At the r2SCAN+rVV10 level, TaSnLaO<sub>6</sub> (Pna2<sub>1</sub>) shows a theoretical density of 7.50 g cm⁻³, an energy relative to the most stable decomposition products of 14 meV/atom and a cohesive energy of the solid of 6.70 eV atom⁻¹.
At the r2SCAN level, Lu<sub>2</sub>Sr<sub>2</sub>O<sub>5</sub> (P2<sub>1</sub>/m) shows a theoretical density of 7.62 g cm⁻³, an energy relative to the most stable decomposition products of 38 meV/atom and a cohesive energy of the solid of 6.39 eV atom⁻¹.